According to PBE, a neutral Si vacancy (site 2 of 3) in ordered Si₀.₅Ge₀.₁₂₅Sn₀.₃₇₅ [P2, monoclinic] (simulation box of 32 atoms) has a near-Fermi-level density of states (DOS, window half-width ≈ 0.4 eV) of 0.242 states/eV per atom.
According to HSE06@PBE, the (010) surface of BiSeCl [Pnma] (6.2 Å film) has an ionization potential of 6.26 eV.
At the PBEsol level, LaGe₂NbO₈ [I-4m2, tetragonal] (remark: doubtful) shows an effective mass of electrons of 2.41 m_e.
According to r²SCAN, a CaMnSn(100) slab [P4/nmm, tetragonal] (6.7 Å slab) (remark: not the ground state) has a net spin moment of 1.30 μB per atom.
According to PBE, ordered Ta₀.₅Nb₀.₅P [Pc, monoclinic] (remark: doubtful: it includes the strain energy of another functional's geometry) has a formation enthalpy of -1.01 eV per atom.
At the PET-OMAD-S (machine-learned potential) level, Mg6SSe2Te3 [Cm] shows a compression modulus of 40 GPa.
According to PBEsol, a CdInAlO₄(11-20) slab [R3m, rhombohedral] (5.0 Å slab) has a theoretical minimum vertical band gap of 1.106 eV.
According to LDA, a neutral Sn vacancy (2-fold site) in ordered Sn₁.₅Ge₀.₅C [I-4m2, tetragonal] (simulation box of 30 atoms) has a near-Fermi-level density of states (DOS, window half-width ≈ 0.4 eV) of 0.249 states/eV per atom.
According to PBEsol, an ordered Sc₀.₅In₀.₅N(10-10) slab [R-3m, rhombohedral] (5.6 Å slab) has a γ_surf of 2.57 J/m².
According to SevenNet-l3i5 (machine-learned potential), naquite (iron monosilicide) has a volume of 11.0 A^3/atom.
At the PBE level, a Cu atom occupying a Mg lattice site in MgIrAl₂ [Fm-3m, cubic] (substituted fraction x = 1/8) shows a cell parameter a of 6.194 Å, an average nearest-neighbor distance at the 8-coordinate dopant site of 2.583 Å and a change in cell volume per atom of -0.907 %.
At the LDA level, a neutral Co vacancy (next to 8 Co and 4 Ti) in TiTaCo₆ [P4/mmm, tetragonal] (simulation box of 32 atoms) shows a near-Fermi-level density of states (DOS, window half-width ≈ 0.4 eV) of 1.231 states/eV per atom.
At the PBE level, an InGa₂As₃(100) slab [Imm2, orthorhombic] (4.1 Å slab) shows an ionization potential of 5.17 eV.
At the PBE level, TiSi (titanium monosilicide) [Cmmm, orthorhombic] shows a near-Fermi-level density of states (DOS, window half-width ≈ 0.4 eV) of 0.587 states/eV per atom.
According to rSCAN, β-SbO2 [C2/c] (remark: doubtful: it includes the strain energy of another functional's geometry) has a formation enthalpy of -1.60 eV per atom. Measurements on Sb2O4 (phase not stated) find a formation enthalpy of -895 kJ/mol (298 K).
At the MACE-MPA-0 (machine-learned potential) level, ZrHfN2 [P-6m2] shows a volume of 12.0 A^3/atom.